{"compound": "CsRb3K2Sb2", "space_group": "P3m1", "method": "r2SCAN+rVV10 shifted to the HSE06 gap", "calculated optical absorption onset relative to E_g [eV]": 0.28, "absorption threshold for vertical transitions at α = 10 μm⁻¹ [eV]": 1.87, "direct absorption coefficient at 589 nm [per μm]": 31, "ideal solar cell efficiency η (thickness L = 0.5 μm, direct absorption) [%]": 21.5}
{"compound": "Hf2Ru5AlB2", "space_group": "P4/mbm", "method": "r2SCAN", "Hf 5d electron count per atom (filled states)": 2.8, "normalized first moment of the occupied Hf 5d projected density of states about E_F [eV]": -2.70, "Ru 4d electron count per atom (filled states)": 7.3, "normalized first moment of the occupied Ru 4d projected density of states about E_F [eV]": -2.52, "Al 3p electron count per atom (filled states)": 2.2, "normalized first moment of the occupied Al 3p projected density of states about E_F [eV]": -3.09}
{"compound": "RbCeTe4", "space_group": "P4/nbm", "method": "r2SCAN+rVV10", "electric field gradient V_zz at Rb [×10²¹ V/m²]": -1.63, "EFG asymmetry (Rb)": 0.00, "size of the Rb NMR quadrupolar coupling C_Q [MHz]": 5.26, "frequency of the uppermost Rb NQR line [MHz]": 2.63, "electric field gradient V_zz at Te [×10²¹ V/m²]": 71.8, "EFG asymmetry (Te)": 0.16}
{"compound": "TbBe3P3", "space_group": "R-3", "method": "r2SCAN", "remark": "4f levels left out", "formation energy relative to the convex hull [meV atom⁻¹]": 0.0, "theoretical density [g/cm3]": 4.05}
{"compound": "TiV4Mo5", "space_group": "P4/mmm", "method": "r2SCAN", "reflectance dip wavelength [nm]": 430, "dip reflectance [%]": 55}
{"compound": "Ca3Ni2As3", "space_group": "Cmcm", "method": "r2SCAN", "Ni 3d electron count per atom (filled states)": 9.0, "normalized first moment of the occupied Ni 3d projected density of states about E_F [eV]": -1.82, "As 4s electron count per atom (filled states)": 1.7, "normalized first moment of the occupied As 4s projected density of states about E_F [eV]": -11.14, "As 4p electron count per atom (filled states)": 4.4, "normalized first moment of the occupied As 4p projected density of states about E_F [eV]": -3.17}
{"compound": "CaRhAg", "space_group": "Imma", "method": "r2SCAN", "density of states at the Fermi level [per eV per atom]": 0.73}
{"compound": "WRu2Be", "space_group": "Fm-3m", "method": "r2SCAN", "plasma frequency ω_p [eV]": 2.61, "Fermi velocity v_F (rms) [×10⁵ m/s]": 5.81, "product of resistivity and mean free path [×10⁻¹⁶ Ω m²]": 42.2}